r²SCAN gives Ni₂Co (space group I4/mmm) (under biaxial strain of +1% in the (001) plane) (remark: without LO-TO splitting) a top optical phonon of 286 cm-1.
r²SCAN predicts that Cd2SnPbGe2P2As2 (space group P1) (+1.6% biaxial strain in the (100) plane) (remark: without LO-TO splitting) has a top optical phonon of 318 cm-1.
LDA gives BiYK₂S₄ (space group P2/m) (remark: without LO-TO splitting) a top optical phonon of 269 cm-1.
r²SCAN gives Sn₂NaAgBr₆ (space group R3) (remark: without LO-TO splitting) a top optical phonon of 178 cm-1.